Q: What does LDA give for Hg2STe in R3m, rhombohedral (+1.5% uniaxial strain parallel to [11-20])?
A: The average volume per atom is 28.9 Å³ per atom.

Task: estimate the PET-OMAD-S (machine-learned potential) result for In2GaP3 in Cm, monoclinic (ε_biax = -0.5% in the (001) plane).
Answer: ΔE vs. the undeformed cell 0.535 meV atom⁻¹ and average in-plane normal stress (+ tensile, − compressive) -0.720 GPa

Task: estimate the PBE+U result for Cs2MnNiF6 in R3m.
Answer: cell parameter a 6.286 angstrom and c 30.41 angstrom

Q: What does PET-OMAD-S+D3(BJ) (machine-learned potential) give for CdZnO2 in P3m1, trigonal?
A: The average volume per atom is 13.5 Å³ per atom.

Q: What does LDA give for Ta2I2F11 in C2?
A: The D(E) averaged from about 0.4 eV below to about 0.4 eV above E_F is 0.162 states/eV per atom.

Q: What does Tersoff (force field) give for Ge5Si7 in P3m1, trigonal (-2% uniaxial strain parallel to [1-100])?
A: The ΔE vs. the undeformed cell is 3.804 meV atom⁻¹ and the stress along the uniaxial loading direction (positive for tension) is -2.870 GPa.

Q: What does PBE give for SnCSi6 in P-42m, tetragonal?
A: The mass density is 3.270 g/cm³, the mean NN distance is 2.175 angstrom, the cell parameter a is 5.378 angstrom, the c is 5.254 angstrom and the C-site bond length averaged over the 4 nearest neighbours is 2.027 angstrom.

Task: estimate the PET-OMAD-S (machine-learned potential) result for NaLiNb2O6 in R3, rhombohedral (ε_biax = +0.5% in the (10-10) plane).
Answer: ΔE vs. the undeformed cell 0.352 meV atom⁻¹ and average in-plane normal stress (+ tensile, − compressive) 1.005 GPa